First-principles data

Co3NiV2 in No. 65
functional: DFT-r2SCAN
longest Ni bond length in the first coordination shell: 2.482 angstrom

BBaNaO3 in No. 12
functional: DD-r2SCANH+SOC
calculated bandgap energy: 7.4 eV

AlCoHfRu in No. 216
functional: DFT-r2SCAN
electronic density of states near the Fermi level (within about 0.2 eV): 0.058 states/eV per atom

Al7P5Sb2 in R3m
functional: PET-OMat-S (machine-learned potential)
VRH shear modulus G: 37.50 GPa
modulus of elasticity (Hill average): 95.02 GPa
single-crystal elastic constant C11: 117.9 GPa
single-crystal elastic constant C12: 41.28 GPa
single-crystal elastic constant C13: 37.52 GPa
single-crystal elastic constant C33: 144.7 GPa